At the r²SCAN+rVV10 level, polar orthorhombic (Pca21) ZrO2 ((111) film at -1% biaxial strain) shows an average Bader charge of Zr of 2.69 e and an average Bader charge of O of -1.34 e.